rev-vdW-DF2//r²SCAN+rVV10 predicts that the reaction O-H* + HfCpCl3 → O-HfCl3* + CpH (HfCpCl3 = trichloro(cyclopentadienyl)hafnium) at a full inhibitor layer of aniline (bound by aniline + OH* → C6H6N* + H2O; 4.2 per nm²), less one molecule per cell, on non-crystalline HfO₂ with 6.7 surface OH groups per square nanometer (1.19 nm² cell) (remark: not checked against measurements; one patch of a glass that a learned potential made) has an ETS relative to the separated reactants of 0.90 eV, an activation barrier from the adsorbed state of 1.53 eV, an ETS(inhibited) − ETS(uninhibited), each at its best site of 1.81 eV, a reaction energy to the adsorbed products, relative to the separated reactants of 0.36 eV and a ΔE, separated reactants → separated products of 0.58 eV. r²SCAN+rVV10 gives the reaction Hf(NMe2)4 → Hf(NMe2)3* + NMe2* (Hf(NMe2)4 = tetrakis(dimethylamido)hafnium) at a full inhibitor layer of 1-octanethiol (bound by OctSH → C8H17S* + ½ H2; 6.1 per nm²), less one molecule per cell, on W(110) (clean surface) (1.48 nm² cell) (remark: not checked against measurements; from a constrained structure, not a true saddle; the inhibitors move aside, over an unknown barrier) an ETS relative to the separated reactants of 6.26 eV, an activation barrier from the adsorbed state of 6.84 eV and an ETS(inhibited) − ETS(uninhibited), each at its best site of 9.85 eV.